Calculated properties

PET-OMat-S (machine-learned potential) gives the neutral V_N defect in SnBa₃N [P6₃/mmc] (30-site supercell, all Δμ = 0 relative to the elemental phases) an E_form of 0.5 eV.